- monoclinic HfO2, (Zr(Hf)–Zr(Hf)) defect complex: DFT-HSE06 (remark: shallow levels aren't counted) most positive stable charge state 0 e, q_min (most negative stable charge) -1 e